Calculated properties

We ran PBEsol ΔSCF on r²SCAN+rVV10 geometries on a surface O atom (bonded to H and Si, and to Hf of the adsorbate; level with the adsorbate-free surface's top heavy atom) beside the adsorbed product of the step O-Hf(NEtMe)3* → O-Hf(NEtMe)(NMeCHMe)* + HNEtMe (earlier: Hf(NEtMe)4 binds at O-H and loses NEtMe as HNEtMe) on α-cristobalite SiO2(101) slab with single (Q3) silanols at a coverage of 4.9 nm⁻² (coverage 0.61 per nm²) (remark: its lab check passed, but had no case like this; the product may have lower forms) and found that its core-level O 1s binding energy (from the vacuum level of the adsorbate-free surface, calibrated to one measured line) is 539.57 eV and its core-level O 1s binding-energy shift (relative to the substrate's own line) is 1.63 eV.